Calculated properties

Formula, Symmetry, Functional, Bulk modulus [GPa]
ScAl2Sn, I4/mmm, r²SCAN, 84
TaWSe4, #187, r2SCAN+rVV10, 49